When a substrate-free Hf₀.₅Zr₀.₅O₂ film with a thickness of 4 cation layers, cut parallel to the (110) plane of the polar Pca21 crystal (bare faces, alternately stacked Hf and Zr planes, polar direction parallel to c) is calculated with HSE06 on r2SCAN+rVV10 geometries (remark: not checked against measurements; the k-mesh can miss a band edge), the E_vac − E_VBM averaged over both surfaces is 6.70 eV, the electron affinity averaged over both surfaces is 1.53 eV and the calculated E_gap (counting any surface states) is 5.17 eV.